First-principles data

## BaLaSi4N7 (P63mc, #186)
r2SCAN meta-GGA results
dE_g/dP: 40.9 meV/GPa
calculated V(dE_g/dV): -6.77 eV
calculated hydrostatic deformation potential of the lowest direct gap (dE/d ln V): -6.52 eV
bulk modulus: 165 GPa